Computed values

Task: estimate the ωB97X-D3(BJ) result for the gas-phase protolysis Pt(CH3)(NH2)(cod) + NH3 → Pt(NH2)2(cod) + CH4 (cod: 1,5-cyclooctadiene).
Answer: entropy change from separated reactants to the transition state on the singlet potential energy surface at 298 K and 1 bar -158.2 J/(mol K) and ΔE_ZPE (singlet TS minus separated reactants) -6.6 kJ mol⁻¹

Task: estimate the ωB97X-D3(BJ) result for the formation of CH₃Si(CH₃)₂SiF₂CH₃ from Si(CH₃)₄ and SiF₂ via gas-phase insertion.
Answer: entropy change from separated reactants to the transition state on the singlet potential energy surface at 298 K and 1 bar -167.7 J/(mol K) and ΔE_ZPE (singlet TS minus separated reactants) 5.7 kJ mol⁻¹

Q: What does ωB97X-D3(BJ) give for the gas-phase proton-transfer reaction Ta(CH₃)₃Cl₂ + HI → Ta(CH₃)₂Cl₂I + CH₄?
A: The entropy change from separated reactants to the transition state on the singlet potential energy surface at 298 K and 1 bar is -157.8 J/(mol K) and the ΔE_ZPE (singlet TS minus separated reactants) is 5.7 kJ mol⁻¹.

Q: What does ωB97X-D3(BJ) give for the gas-phase abstraction Ru(MeCp)2 + CH3 → Ru(cyclo[C(CH2)CHCHCHCH])(MeCp) + CH4?
A: The activation entropy at 298 K and 1 bar relative to the separated reactants on the doublet surface is -121.4 J/(mol K) and the ZPVE term in the enthalpy barrier for the doublet channel with respect to infinitely separated reactants is -3.4 kJ mol⁻¹.

Q: What does ωB97X-D3(BJ) give for the vapor-phase ligand metathesis of WH₂Br₃ with AlH₃ giving WH₃Br₂ and AlH₂Br?
A: The activation entropy at 298 K and 1 bar relative to the separated reactants on the doublet surface is -172.7 J/(mol K) and the ZPVE term in the enthalpy barrier for the doublet channel with respect to infinitely separated reactants is 16.2 kJ mol⁻¹.

Task: estimate the ωB97X-D3(BJ) result for the gas-phase ligand exchange GaH(C2H5)2 + SiH4 → GaH2(C2H5) + SiH3CH2CH3.
Answer: entropy change from separated reactants to the transition state on the singlet potential energy surface at 298 K and 1 bar -170.2 J/(mol K) and ΔE_ZPE (singlet TS minus separated reactants) 13.4 kJ mol⁻¹

Task: estimate the ωB97X-D3(BJ) result for the gas-phase abstraction pathway from RuCl₄ + CH₃ to RuCl₃ + CH₃Cl (remark: a ground state's spin is unsure).
Answer: activation entropy at 298 K and 1 bar from separated reactants, quartet path -130.3 J/(mol K) and ΔZPE‡ (quartet path, from separated reactants) 17.3 kJ mol⁻¹

Task: estimate the ωB97X-D3(BJ) result for the gas-phase protolysis Ni(CH2CHCH2)Cp + CH3C(O)OH → Ni(CH2CHCH2)(CH3C(O)O) + CpH.
Answer: entropy change from separated reactants to the transition state on the singlet potential energy surface at 298 K and 1 bar -175.4 J/(mol K) and ΔE_ZPE (singlet TS minus separated reactants) -11.5 kJ mol⁻¹